DFT results

Within r2SCAN meta-GGA, Ba$_8$Au$_2$InN (space group Cmmm, orthorhombic) is found to have an electron occupation of the 5p subshell per barium atom of 6.0, a barium 5p band centre (filled states only, Fermi level at zero) of -14.48 eV, an electron occupation of the 5d subshell per gold atom of 9.9, a gold 5d band centre (filled states only, Fermi level at zero) of -4.80 eV, an electron occupation of the 5s subshell per indium atom of 1.8 and an indium 5s band centre (filled states only, Fermi level at zero) of -5.08 eV. Cs$_2$Np$_2$ZrSe$_6$ (space group C2/m, monoclinic) was studied in r2SCAN+rVV10, where its electron occupation of the 4p subshell per selenium atom equals 4.7 and its mean energy of the filled selenium 4p states measured from the valence band edge equals -3.04 eV. Within r2SCAN+rVV10, Y$_6$PdTe$_5$ (space group C2/m, monoclinic) is found to have an electron occupation of the 5p subshell per tellurium atom of 4.6 and a tellurium 5p band centre (filled states only, Fermi level at zero) of -4.15 eV. Within r2SCAN meta-GGA, PbAl$_2$O$_4$ (space group Ama2, orthorhombic) is found to have an electron occupation of the 2p subshell per oxygen atom of 5.2 and a mean energy of the filled oxygen 2p states measured from the valence band edge of -2.18 eV. HgSn$_2$As$_2$ (space group R$\bar{3}$m, rhombohedral) was studied in r2SCAN+rVV10, where its electron occupation of the 4s subshell per arsenic atom equals 1.7, its arsenic 4s band centre (filled states only, Fermi level at zero) equals -10.44 eV, its electron occupation of the 4p subshell per arsenic atom equals 3.4 and its arsenic 4p band centre (filled states only, Fermi level at zero) equals -2.86 eV. Sc$_{10}$In$_3$Te$_3$ (space group P$\bar{6}$2m, hexagonal) was studied in r2SCAN meta-GGA, where its electron occupation of the 3d subshell per scandium atom equals 1.9, its scandium 3d band centre (filled states only, Fermi level at zero) equals -1.47 eV, its electron occupation of the 5s subshell per indium atom equals 1.3, its indium 5s band centre (filled states only, Fermi level at zero) equals -5.83 eV, its electron occupation of the 5p subshell per indium atom equals 2.9 and its indium 5p band centre (filled states only, Fermi level at zero) equals -1.78 eV. Within r2SCAN meta-GGA, Ra$_6$Ru$_3$O$_{12}$Cl$_2$ (space group P$\bar{3}$m1, trigonal) is found to have an electron occupation of the 4d subshell per ruthenium atom of 5.7, a mean energy of the filled ruthenium 4d states measured from the valence band edge of -4.38 eV, an electron occupation of the 2p subshell per oxygen atom of 5.1, a mean energy of the filled oxygen 2p states measured from the valence band edge of -3.36 eV, an electron occupation of the 3p subshell per chlorine atom of 5.8 and a mean energy of the filled chlorine 3p states measured from the valence band edge of -3.71 eV. Within r2SCAN+U, GdCrSeO6 (space group P-31c) is found to have an electron occupation of the 4p subshell per selenium atom of 1.4, a mean energy of the filled selenium 4p states measured from the valence band edge of -7.14 eV, an electron occupation of the 2p subshell per oxygen atom of 4.9 and a mean energy of the filled oxygen 2p states measured from the valence band edge of -3.40 eV. CsRb2CrCl6 (space group P21/c) was studied in r2SCAN+U+rVV10, where its electron occupation of the 5p subshell per cesium atom equals 6.0, its mean energy of the filled cesium 5p states measured from the valence band edge equals -6.36 eV, its electron occupation of the 4p subshell per rubidium atom equals 6.0, its mean energy of the filled rubidium 4p states measured from the valence band edge equals -8.67 eV, its electron occupation of the 3d subshell per chromium atom equals 4.4 and its mean energy of the filled chromium 3d states measured from the valence band edge equals -1.71 eV. ScZrPt$_4$Ga$_2$ (space group P$\bar{6}$m2, hexagonal) was studied in r2SCAN meta-GGA, where its electron occupation of the 3d subshell per scandium atom equals 1.7, its scandium 3d band centre (filled states only, Fermi level at zero) equals -2.49 eV, its electron occupation of the 4d subshell per zirconium atom equals 2.8, its zirconium 4d band centre (filled states only, Fermi level at zero) equals -2.89 eV, its electron occupation of the 5d subshell per platinum atom equals 8.9 and its platinum 5d band centre (filled states only, Fermi level at zero) equals -3.73 eV. RbEu$_2$I$_5$ (space group P2$_1$/c, monoclinic) was studied in r2SCAN+rVV10, where its electron occupation of the 4p subshell per rubidium atom equals 6.0, its mean energy of the filled rubidium 4p states measured from the valence band edge equals -12.42 eV, its electron occupation of the 5d subshell per europium atom equals 1.3, its electron occupation of the 4f subshell per europium atom equals 7.0, its mean energy of the filled europium 4f states measured from the valence band edge equals -0.19 eV and its electron occupation of the 5p subshell per iodine atom equals 5.4. Mg$_3$Pt$_7$ (space group C2/m, monoclinic) was studied in r2SCAN meta-GGA, where its electron occupation of the 5d subshell per platinum atom equals 9.1 and its platinum 5d band centre (filled states only, Fermi level at zero) equals -3.25 eV. NaVO2F2 (space group P21) was studied in r2SCAN meta-GGA, where its electron occupation of the 3d subshell per vanadium atom equals 2.8, its mean energy of the filled vanadium 3d states measured from the valence band edge equals -3.27 eV, its electron occupation of the 2p subshell per oxygen atom equals 4.7, its mean energy of the filled oxygen 2p states measured from the valence band edge equals -1.94 eV, its electron occupation of the 2p subshell per fluorine atom equals 5.6 and its mean energy of the filled fluorine 2p states measured from the valence band edge equals -2.94 eV. La2Ga (space group Immm) was studied in r2SCAN meta-GGA, where its electron occupation of the 5d subshell per lanthanum atom equals 2.3, its lanthanum 5d band centre (filled states only, Fermi level at zero) equals -1.35 eV, its electron occupation of the 4f subshell per lanthanum atom equals 0.1, its lanthanum 4f band centre (filled states only, Fermi level at zero) equals -0.83 eV, its electron occupation of the 4s subshell per gallium atom equals 1.2 and its gallium 4s band centre (filled states only, Fermi level at zero) equals -5.79 eV. Y$_2$Zn$_{16}$Ga (space group R3m, rhombohedral) was studied in r2SCAN meta-GGA, where its electron occupation of the 4p subshell per gallium atom equals 3.5 and its gallium 4p band centre (filled states only, Fermi level at zero) equals -3.72 eV. Within r2SCAN+rVV10, Cu$_2$ZnMnTe$_4$ (space group I$\bar{4}$2m, tetragonal) is found to have an electron occupation of the 5s subshell per tellurium atom of 1.8, a tellurium 5s band centre (filled states only, Fermi level at zero) of -11.11 eV, an electron occupation of the 5p subshell per tellurium atom of 4.8 and a tellurium 5p band centre (filled states only, Fermi level at zero) of -2.56 eV. Within r2SCAN meta-GGA, RhCuSn4 (space group I4/mcm) is found to have an electron occupation of the 4d subshell per rhodium atom of 8.5, a rhodium 4d band centre (filled states only, Fermi level at zero) of -3.13 eV, an electron occupation of the 3d subshell per copper atom of 9.8, a copper 3d band centre (filled states only, Fermi level at zero) of -3.24 eV, an electron occupation of the 5s subshell per tin atom of 1.5 and a tin 5s band centre (filled states only, Fermi level at zero) of -7.51 eV. BaHfS$_3$ (space group P4/mbm, tetragonal) was studied in r2SCAN meta-GGA, where its electron occupation of the 5p subshell per barium atom equals 6.0, its mean energy of the filled barium 5p states measured from the valence band edge equals -12.39 eV, its electron occupation of the 5d subshell per hafnium atom equals 2.7, its electron occupation of the 3p subshell per sulfur atom equals 4.9 and its mean energy of the filled sulfur 3p states measured from the valence band edge equals -2.22 eV. SrFeOSe (space group Cmc2$_1$, orthorhombic) was studied in r2SCAN meta-GGA, where its electron occupation of the 3d subshell per iron atom equals 6.3, its mean energy of the filled iron 3d states measured from the valence band edge equals -2.93 eV, its electron occupation of the 2p subshell per oxygen atom equals 5.2, its mean energy of the filled oxygen 2p states measured from the valence band edge equals -4.70 eV, its electron occupation of the 4p subshell per selenium atom equals 5.2 and its mean energy of the filled selenium 4p states measured from the valence band edge equals -3.07 eV. Within r2SCAN meta-GGA, Na6BaHg2 (space group P4/mmm) is found to have an electron occupation of the 5p subshell per barium atom of 6.0, a barium 5p band centre (filled states only, Fermi level at zero) of -14.61 eV, an electron occupation of the 5d subshell per mercury atom of 10 and a mercury 5d band centre (filled states only, Fermi level at zero) of -7.56 eV. Within r2SCAN meta-GGA, Fe$_2$PtAl (space group F$\bar{4}$3m, cubic) is found to have an electron occupation of the 3d subshell per iron atom of 6.8, an iron 3d band centre (filled states only, Fermi level at zero) of -2.50 eV, an electron occupation of the 5d subshell per platinum atom of 9.0, a platinum 5d band centre (filled states only, Fermi level at zero) of -4.46 eV, an electron occupation of the 3p subshell per aluminum atom of 2.6 and an aluminum 3p band centre (filled states only, Fermi level at zero) of -4.13 eV. CeAcUS$_6$ (space group P$\bar{3}$1c, trigonal) was studied in r2SCAN+rVV10, where its electron occupation of the 5d subshell per cerium atom equals 2.1, its electron occupation of the 4f subshell per cerium atom equals 1.0, its mean energy of the filled cerium 4f states measured from the valence band edge equals -1.24 eV, its electron occupation of the 6d subshell per actinium atom equals 1.6, its electron occupation of the 5f subshell per actinium atom equals 0.5 and its mean energy of the filled actinium 5f states measured from the valence band edge equals -2.77 eV. BaFe$_4$O$_7$ (space group P6$_3$/m, hexagonal) was studied in r2SCAN+U, where its electron occupation of the 5p subshell per barium atom equals 5.9, its mean energy of the filled barium 5p states measured from the valence band edge equals -11.58 eV, its electron occupation of the 3d subshell per iron atom equals 5.7, its mean energy of the filled iron 3d states measured from the valence band edge equals -5.53 eV, its electron occupation of the 2p subshell per oxygen atom equals 5.2 and its mean energy of the filled oxygen 2p states measured from the valence band edge equals -2.95 eV. Cs$_2$AgCuBr$_4$ (space group Fddd, orthorhombic) was studied in r2SCAN+rVV10, where its electron occupation of the 5p subshell per cesium atom equals 6.0, its mean energy of the filled cesium 5p states measured from the valence band edge equals -8.44 eV, its electron occupation of the 4d subshell per silver atom equals 9.9, its mean energy of the filled silver 4d states measured from the valence band edge equals -3.21 eV, its electron occupation of the 3d subshell per copper atom equals 9.9 and its mean energy of the filled copper 3d states measured from the valence band edge equals -0.54 eV.